Simulation summary

Compound	Symmetry	Functional	Remark	Mixing enthalpy with respect to Pmmm CsKPdCl4 and Pmmm CsKPdI4 [meV per atom]
monoclinic CsKPdICl3	No. 6	r2SCAN+rVV10	doubtful: it includes the strain energy of another functional's geometry	-0.144